DFT results

- ZrTaGa4Al6 [I-42m]: r2SCAN meta-GGA DOS near E_F (about ±0.4 eV) 0.377 states/eV per atom, Γ-point frequency of the computational cell's topmost phonon branch 353.2 cm-1
- BaLaZn2Si2 [C2/m]: HSE06 hybrid DFT DOS near E_F (about ±0.4 eV) 0.427 states/eV per atom
- BaCaSb [P4/nmm]: HSE06 hybrid DFT (remark: doubtful: the average over energy may be far from the value at the Fermi level itself, and can even change the other way) DOS near E_F (about ±0.4 eV) 1.043 states/eV per atom
- NiCu3Ag [Cm]: DFT-LDA DOS near E_F (about ±0.4 eV) 0.517 states/eV per atom
- Ba10CaLa [I4/mmm]: r2SCAN meta-GGA DOS near E_F (about ±0.4 eV) 1.452 states/eV per atom
- NbW2Mo9 [Immm], (010) plane strained biaxially by +1.5%, remaining dimensions unchanged: HISS DOS near E_F (about ±0.4 eV) 0.390 states/eV per atom, E_strain 14.43 meV/atom, half-trace of the in-plane stress tensor (compression negative) 9.587 GPa
- HfWSi [P4/nmm]: r2SCAN-L DOS near E_F (about ±0.4 eV) 0.550 states/eV per atom
- TaNbWC2 [P2/m]: DFT (PBEsol) DOS near E_F (about ±0.4 eV) 0.459 states/eV per atom, G_VRH 149.4 GPa, Young's modulus (Voigt–Reuss–Hill average) 384.8 GPa, Γ-point frequency of the computational cell's topmost phonon branch 673.8 cm-1, ΔH_mix relative to TaNb2C2 (R-3m) and TaW2C2 (R-3m) -8.403 meV/atom, Voigt-Reuss-Hill Poisson ratio ν_VRH 0.288